First-principles data

Compound, System, Functional, Mean bond length from Ga to the ligand's phosphoryl O [Å], Mean bond length from Ga to water [Å], Number of hydrogen bonds donated to the outer waters, Number of hydrogen bonds accepted from the outer waters
aqueous [Ga(C2H7O7P2)(H2O)4]²⁺, "octahedral, singlet, ligand bound by 2 phosphoryl O, protonated at alcohol O and phosphoryl O ×3; ligand, in any protonation state: 1-hydroxyethane-1,1-diphosphonate", B3LYP-D4/C-PCM with 12 explicit outer waters, 1.954, 2.020, 11, 5